Compound, Space group, Functional, Cell volume per atom [A^3/atom]
Cs2AgAsBr6, Fm-3m, r²SCAN, 33.0